amorphous SiO2 surface bearing 4.1 OH groups per nm², bis(ethylcyclopentadienyl)ruthenium adsorbed on a full inhibitor layer of butyltrihydroxysilane (bound by Si(nBu)(OH)3 + H* → SiC4H11O2* + H2O; 2.8 per nm²), supercell area 1.45 nm², p_gas = 10 Pa by transition-state theory on r2SCAN+rVV10 (remark: not checked against measurements; one patch of a glass that a learned potential made; the slab has a lower form; with estimated vibrations) → log10 of the equilibrium fractional coverage by the intact molecule, ignoring reactions (250 °C) -6.7